| compound | space group | functional | result |
|---|---|---|---|
| tetragonal Zn2AsBr | No. 122 | r2SCAN+rVV10 | As quadrupolar coupling magnitude 0.987 MHz; highest As NQR frequency 0.493 MHz; V_zz at the Br nucleus -0.25 ×10²¹ V/m²; EFG asymmetry (Br) 0.00; Br quadrupolar coupling magnitude 1.87 MHz; highest Br NQR frequency 0.933 MHz |
| Cu2ZnSiTe2Se2 | Fmm2 | r2SCAN | Zn quadrupolar coupling magnitude 6.71 MHz; highest Zn NQR frequency 1.84 MHz; V_zz at the Si nucleus -0.59 ×10²¹ V/m²; EFG asymmetry (Si) 0.11; V_zz at the Te nucleus 40.7 ×10²¹ V/m²; EFG asymmetry (Te) 0.68 |
| rhombohedral V2AuN | No. 166 | r2SCAN | N quadrupolar coupling magnitude 0.170 MHz; highest N NQR frequency 0.127 MHz |
| triclinic C19H12ClN3O | No. 2 | r2SCAN+rVV10 | Cl quadrupolar coupling magnitude 66.9 MHz; highest Cl NQR frequency 33.5 MHz |
| HfZr2Rh2PdAl3 | Amm2 | r2SCAN | Zr quadrupolar coupling magnitude 21.8 MHz; highest Zr NQR frequency 6.31 MHz; V_zz at the Rh nucleus 17.5 ×10²¹ V/m²; EFG asymmetry (Rh) 0.02; V_zz at the Pd nucleus 7.70 ×10²¹ V/m²; EFG asymmetry (Pd) 0.12 |
| triclinic C16H15ClN2OS | No. 2 | r2SCAN+rVV10 | S quadrupolar coupling magnitude 33.7 MHz; highest S NQR frequency 18.6 MHz; V_zz at the Cl nucleus 35.1 ×10²¹ V/m²; EFG asymmetry (Cl) 0.12; Cl quadrupolar coupling magnitude 69.2 MHz; highest Cl NQR frequency 34.7 MHz |
| KCuSe3 | C2/c | r2SCAN+rVV10 | Cu quadrupolar coupling magnitude 25.2 MHz; highest Cu NQR frequency 13.4 MHz |
| monoclinic Li2VO2F | No. 12 | r2SCAN+U | V quadrupolar coupling magnitude 7.78 MHz; highest V NQR frequency 1.55 MHz; V_zz at the O nucleus 0.83 ×10²¹ V/m²; EFG asymmetry (O) 0.96; O quadrupolar coupling magnitude 0.513 MHz; highest O NQR frequency 0.137 MHz |